Calculated properties

1. IrNb5Pt4 in P4/mmm, No. 123: DFT-r2SCAN unscreened plasma energy of the conduction electrons 6.12 eV, minimum unscreened plasma energy over polarizations 4.70 eV, lowest volume plasmon energy Ep 13.46 eV, quasi-static Q_LSPR (−ε1/ε2) at 633 nm 0.13, percentage of solar radiation absorbed by an opaque slab 36 %, visible light transmittance of a 10 nm film 15 %